Simulation summary

According to DFT (PBEsol), Mg2In3GaO8 in R-3m (remark: doubtful: it includes the strain energy of another functional's geometry) has an energy of mixing ΔE_mix (reference states: MgGa2O4 and MgIn2O4, both in space group Fd-3m) of 23.27 meV per atom.